Computed values

1. gas-phase reaction AlMe2(NH2) → AlMe2 + NH2: ωB97M(2)//PBE0-D3(BJ) (remark: not checked against measurements) bond dissociation enthalpy at 298 K 464.1 kJ/mol
2. monoclinic hafnia (space group P21/c), Mo interstitial defect (Mo_i), M_tot = 0 μ_B at q = +6, M_tot = 1 μ_B at q = +5: HSE06 (remark: an unsure charge correction; the host itself traps this carrier about as well) transition level above valence band (+6/+5) 0.31 eV, transition level below conduction band (+6/+5) 5.41 eV
3. polar orthorhombic (Pca21) ZrO2 with Be on 3.12% of the cation sites and compensating vacancies on 1.56% of the O sites, stress-free, one quasi-random Zr31BeO63 cell, uniform polarization reversal with the polar and spacer layers swapping roles: r2SCAN (remark: the same calculation in r2SCAN+rVV10 missed its lab check; real films switch at far lower fields) intrinsic coercive field from the path's steepest slope (forward) 7.1 MV/cm, intrinsic coercive field from the path's steepest slope (backward) 8.0 MV/cm
4. gas-phase reaction SiCl2F2 → SiClF2 + Cl: ωB97M-V//PBE0-D3(BJ) reaction enthalpy at 298 K 486.7 kJ/mol
5. BAs (boron arsenide) (space group F-43m), under (111)[11-2] shear, all other stress components relaxed: r2SCAN true shear stress (at 1.4% shear strain) 1.70 GPa, true shear stress (at 3.5% shear strain) 4.12 GPa, true shear stress (at 7% shear strain) 7.83 GPa, true shear stress (at 10.5% shear strain) 11.1 GPa, true shear stress (at 14% shear strain) 13.7 GPa, true shear stress (at 17.5% shear strain) 15.7 GPa
6. W(CH3)2* + H* → W(CH3)* + CH4* on Si-terminated tetragonal WSi2(112): harmonic transition-state theory on RPBE//rev-vdW-DF2 (remark: a much lower path may exist) log10 of the forward rate constant in s⁻¹ (200 °C, per site at unit coverages) 1.1, log10 of the forward rate constant in s⁻¹ (300 °C, per site at unit coverages) 3.4, log10 of the forward rate constant in s⁻¹ (400 °C, per site at unit coverages) 5.0, log10 of the backward rate constant in s⁻¹ (300 °C, per site at unit coverages) -1.3
7. single In atom on freestanding 1H-MoSe2 monolayer with two adjacent Se column vacancies (four Se atoms missing): HSE06+rVV10 on r2SCAN+rVV10 geometries (remark: not checked against measurements; leaving the opening costs more) barrier to pass through the sheet from where it lands 0.36 eV
8. gas-phase dissociative ionization e⁻ + WCpH2 → WCpH⁺ + H + 2 e⁻: ωB97M-V//ωB97X-D3(BJ) (remark: not checked against measurements; a ground state's spin is unsure) thermochemical threshold energy at 0 K 9.42 eV
9. methylated silica glass (SiCOH) with three Si atoms per methyl group (simulation cell Si30C10O55H30), reaction Si-CH3 + NH3 → Si-NH2 + CH4 of one molecule with one Si-CH3 bond, single site chosen for a low-energy transition state: bond length 1.84 Å, Si under attack with 3 O and 1 C neighbors, departing C with 3 H and 1 Si neighbors and angles to the bond of 107°, 113° and 114°: PBE0-D3(BJ) on r2SCAN+rVV10 geometries (remark: not checked against measurements; the glass is a bond-switching model) energy of the molecule beside the bond before it reacts (relative to the free gas and the empty glass) 0.01 eV
10. amorphous InGaZnO4 (cooled at 270 K/ps), In atom (bonded to 6 O; 3.46 Å from the defect) at interstitial H (charge -1; as H on metal; nearest metals Zn at 1.7 Å, Zn at 1.7 Å, Zn at 2.4 Å, Zn at 2.5 Å and Zn at 3.0 Å): LAK on r2SCAN geometries (remark: such values missed their lab check, which had only other elements; a learned potential made the glass; usually not the lowest form at this charge) quadrupole coupling C_Q of ¹¹⁵In -199 MHz
11. amorphous In2O3, O atom (bonded to 3 In; 3.63 Å from the defect) at interstitial H (charge +1; as a hydroxyl; nearest metals In at 2.6 Å, In at 2.6 Å, In at 2.6 Å, In at 3.1 Å and In at 3.5 Å): r2SCAN (remark: not checked against measurements; a learned potential made the glass; without the cell's charged background, about 0.2 eV higher per unit of positive charge; with the core hole its sign may differ) initial-state O 1s binding-energy shift (relative to its element's mean in the defect-free film) -0.54 eV, initial-state O 1s binding-energy shift (relative to the same atom without the defect) -0.09 eV
12. isolated Ni⁰–Lu⁰ atom pair, lowest state identified, negative values mean the lutetium end is negative: scalar-relativistic r2SCAN dipole moment (1.3 Å apart) 3.01 D, dipole moment (1.4 Å apart) 1.08 D, dipole moment (1.5 Å apart) 1.19 D, dipole moment (1.6 Å apart) 1.34 D, dipole moment (1.8 Å apart) 1.69 D, dipole moment (2 Å apart) 2.03 D
13. α-cristobalite SiO2(101) with 4.9 single silanols per nm², Hf atom (in Cl2HHfSe; bonded to 2 Cl and Se, and to 2 O of the surface) of the adsorbed product of the step O-HfCl3* + H2Se → O-HfCl2(SeH)* + HCl (earlier: HfCl4 binds at O-H and loses Cl as HCl), coverage 0.61 per nm²: r2SCAN on r2SCAN+rVV10 geometries (remark: the product may have lower forms) Bader charge of Hf (ground state) 2.39 e, Bader charge of Hf (with the core hole, counting its charge) 2.38 e, adsorbate's gain of Bader electrons with the core hole (which overstates the charge transfer) 0.29
14. CdTe (cadmium telluride), H interstitial migration, path: the lowest for long-range travel, charge +1: PBEsol (remark: not checked against measurements) migration barrier 0.40 eV, migration volume (positive if pressure raises the barrier) -10.8 Å³, slope of the migration barrier with tensile biaxial strain in the (001) plane (minimum over orientations) 2 meV/%, slope of the migration barrier with tensile biaxial strain in the (001) plane (maximum over orientations) 49 meV/%, slope of the migration barrier with tensile strain under uniaxial stress along [110] (minimum over orientations) 1 meV/%, slope of the migration barrier with tensile strain under uniaxial stress along [110] (maximum over orientations) 49 meV/%
15. gaseous SiCl3(dmae), name: trichloro(2-dimethylaminoethoxy)silane: ωB97X-D3(BJ) Hirshfeld charge on the Si atom 0.40 e, least positive Hirshfeld charge on one Cl atom -0.12 e, most positive Hirshfeld charge on one Cl atom -0.10 e, Hirshfeld charge on the 2-dimethylaminoethoxo ligand -0.08 e
16. outward migration of hydrogen at Rh(111), 1.8 at./nm² of H, subsurface-to-surface migration between the most stable sites, starting depth up to 2.15 Å: r2SCAN+rVV10 on rescaled rev-vdW-DF2 geometries (remark: the slab may have a lower magnetic state) overall barrier (without zero-point energy) 0.02 eV
17. clean tungsten (110) surface, reaction MoOCl4 → MoOCl3* + Cl* at a full inhibitor layer of butanethiol (bound by BuSH → C4H9* + S* + ½ H2; 2.7 per nm²), less one molecule per cell,, 1.48 nm² slab cell, gas phase at 10 Pa: transition-state theory on optB88-vdW//r2SCAN+rVV10 (remark: not checked against measurements; other bonds change too; with estimated vibrations) log10 of the reverse rate constant in s⁻¹ (400 °C) 7.4
18. surface-bound CHCHC on aluminum-terminated Al3Ti(110): optB88-vdW//rev-vdW-DF2 (remark: the same calculation in rev-vdW-DF2 missed its lab check) formation energy (against CH4(g) and H2(g)) 3.55 eV
19. Ru(0001), with a quarter layer of O in hcp hollows (2×2), C atom (bonded to O and Ru, and to 3 Ru of the surface; one of 2 alike) of intact adsorbed RuCpEt(CO)2, coverage 0.99 per nm²: r2SCAN on r2SCAN+rVV10 geometries (remark: at best metastable, as a reacted form is lower) Bader charge of C (ground state) 0.52 e, Bader charge of C (with the core hole, counting its charge) -0.18 e, adsorbate's gain of Bader electrons with the core hole (which overstates the charge transfer) 1.08
20. 3-layer stack of MoSi2N4 in AbBcBbA BcCaCcB CaAbAaC stacking, stacking listed bottom to top, anions in uppercase: rev-vdW-DF2 (remark: not checked against measurements) lattice constant (fixed at the lone layer's) 2.903 Å, interlayer binding energy (per interface) 22.91 meV/Å², electrostatic potential step (vacuum above minus below) 271.8 mV, out-of-plane 2D polarization (positive upward) 2.407 pC/m
21. gas-phase dissociative electron attachment e⁻ + Ta(O)H(OiPr)2 → Ta(O)H(OiPr) + OiPr⁻: r2SCAN-D4//ωB97X-D3(BJ) (remark: not checked against measurements) thermochemical threshold energy at 0 K 3.63 eV
22. amorphous Si3N4, surface groups: 4.3 NH2/nm² + 4.3 NH/nm², reaction [C4H11O3Si]* + Ru(tmm)(CO)3 → [C4H11O3Si]Ru(tmm)(CO)2* + CO (Ru(tmm)(CO)3 = tricarbonyl(trimethylenemethane)ruthenium) at a full inhibitor layer of butyltrihydroxysilane (bound by Si(nBu)(OH)3 + NH2* → SiC4H11O3* + NH3; 3.4 per nm²), 1.16 nm² slab cell, gas phase at 10 Pa: transition-state theory on HSE06-D3(BJ)//r2SCAN+rVV10 (remark: not checked against measurements; its edge-sharing tetrahedra may be unusually reactive; one patch of a glass that a learned potential made; the slab has a lower form; with estimated vibrations) log10 of the net rate per site in s⁻¹, ignoring competing reactions (150 °C) -21.5, log10 of the net rate per site in s⁻¹, ignoring competing reactions (250 °C) -17.5, log10 of the net rate per site in s⁻¹, ignoring competing reactions (350 °C) -14.7
23. gaseous V(SH)⁻, quartet, anion of: (sulfanyl)vanadium: ωB97X-D3(BJ) zero-point energy 0.214 eV
24. isolated Zr⁰–Cs⁰ atom pair, lowest electronic state found, relative to the separated-atom limit: scalar-relativistic r2SCAN (remark: not checked against measurements; r2SCAN's free Zr atom has a configuration that isn't the lowest in CCSD(T)) interaction energy (1.8 Å apart) 14.38 eV, interaction energy (2 Å apart) 6.446 eV, interaction energy (2.2 Å apart) 2.665 eV, interaction energy (2.4 Å apart) 0.939 eV, interaction energy (2.6 Å apart) 0.120 eV, interaction energy (2.8 Å apart) -0.288 eV